{"formula": "MnGa2SeS3", "sg": "P1", "xc": "r²SCAN and HSE06", "static ε_r": 8}
{"formula": "spinel CdSc2S4", "case": "at 600 kelvin", "xc": "r²SCAN", "cubic-to-harmonic force ratio in percent at classical thermal displacements": 27, "Γ_4ph as a percentage of Γ_total for heat-carrying phonons": 14, "off-diagonal contribution to lattice thermal conductivity in percent": 11}